We ran DFT-r2SCAN on La2Ni6Al [P-3m1] and found that its cell volume per atom is 16 Å3/atom.